monoclinic ordered ZrI1.5Br0.5 [Cm, no. 8] by r2SCAN+rVV10 => enthalpy of formation -1.14 eV atom⁻¹
orthorhombic F4IrLi [P2_12_12, no. 18] by r2SCAN+U => enthalpy of formation -2.11 eV atom⁻¹
FeVO4 [I41md] by r2SCAN+rVV10 => enthalpy of formation -2.13 eV atom⁻¹; vs experiment: FeVO4 (P-1): formation enthalpy = -277.72 kcal/mol (298 K)
monoclinic F6FeMnZn [C2/m, no. 12] by GGA-PBE => enthalpy of formation -2.17 eV atom⁻¹
hexagonal Ag2Gd6Ir [P-62m, no. 189] by r²SCAN => enthalpy of formation -0.35 eV atom⁻¹
tetragonal FeMn [P4/mmm, no. 123] by GGA-PBE => enthalpy of formation 0.01 eV atom⁻¹
OsIr4Cu3 [P-6m2] by r²SCAN => enthalpy of formation 0.05 eV atom⁻¹
RbAgHgTe2 [Pnma] by r2SCAN+rVV10 => enthalpy of formation -0.54 eV atom⁻¹
cubic OsU [I2_13, no. 199] by r²SCAN => enthalpy of formation -0.11 eV atom⁻¹
triclinic CoCs3IO3 [P-1, no. 2] by r2SCAN+U+rVV10 => enthalpy of formation -1.49 eV atom⁻¹
cubic beryllium carbonate [P2_13, no. 198] by r²SCAN => enthalpy of formation -1.91 eV atom⁻¹; vs experiment: BeCO3 (phase not stated): formation enthalpy = -245 kcal/mol (298.15 K)
orthorhombic C4Lu3Ni [Immm, no. 71] by r²SCAN => enthalpy of formation -0.41 eV atom⁻¹
triclinic BBeCN3 [P1, no. 1] by r²SCAN => enthalpy of formation -0.87 eV atom⁻¹
trigonal O6SrTc2 [P-31m, no. 162] by r²SCAN => enthalpy of formation -2.01 eV atom⁻¹
monoclinic Cr3Li2S6 [C2/m, no. 12] by GGA-PBE => enthalpy of formation -0.91 eV atom⁻¹
rhombohedral P2Sr4Te [R-3m, no. 166] by HSE => enthalpy of formation -1.38 eV atom⁻¹